Computed values

Task: estimate the r²SCAN+D3(BJ) result for ordered ZrSe1.75S0.25 [No. 8].
Answer: mean bond length at the S site for 3-fold coordination 2.567 Å and mean bond length at the Se site for 3-fold coordination 2.689 Å

Task: estimate the DFT-r2SCAN result for BrSSb2ScSe3 [No. 8].
Answer: mean bond length at the S site for 3-fold coordination 2.574 Å and mean bond length at the Se site for 3-fold coordination 2.705 Å

Q: What does DFT-HSE06 give for AcCs2LaS3Se [No. 6]?
A: The mean bond length at the S site for 3-fold coordination is 2.973 Å and the mean bond length at the Se site for 3-fold coordination is 3.074 Å.

Q: What does r²SCAN+rVV10 give for W2Mo2Te5SSe2 [Pm]?
A: The mean bond length at the S site for 3-fold coordination is 2.422 Å and the mean bond length at the Te site for 3-fold coordination is 2.716 Å.

Q: What does DFT-HSE06 give for Ag2Cs2HfSSe3 [No. 1]?
A: The mean bond length at the S site for 3-fold coordination is 2.538 Å.

Q: What does r²SCAN+rVV10 give for Ge4OS7 [No. 8]?
A: The mean bond length at the S site for 3-fold coordination is 2.387 Å and the mean bond length at the O site for 3-fold coordination is 2.064 Å.

Task: estimate the DFT-HSE06 result for Ir3Na3S5Se [No. 8].
Answer: mean bond length at the S site for 3-fold coordination 2.397 Å and mean bond length at the Se site for 3-fold coordination 2.486 Å